Simulation summary

La2YO3TeI (space group P4/nmm) by r2SCAN meta-GGA => ΔEf -3.2 eV per atom
Th2YGeSi4 (space group Fdd2), (001)-oriented surface by RPBE => RPBE adsorption energy of N -0.76 eV
aluminum vanadium oxide Al4V7O16 (space group R-3m), (0001)-oriented surface by r2SCAN meta-GGA => surface formation energy 1.2 J/m2
Bi2Sb2Te3 (space group R-3m) by r2SCAN+rVV10 => ΔEf -0.1 eV per atom
In5Te4Se4 (space group P2/m) by r2SCAN+rVV10 => G 12 GPa, modulus of elasticity 33 GPa
Ga24AuB7N32 (space group P1) by HSE06 hybrid DFT (remark: the magnetic order is undecided) => total magnetic moment per atom 0.0 Bohr magnetons per atom
YAsO (space group P4/nmm) by r2SCAN meta-GGA => ΔEf -2.5 eV per atom
KGaTe2 (space group I4/mcm) by r2SCAN meta-GGA => high-frequency dielectric constant ε∞ (r2SCAN) 6.87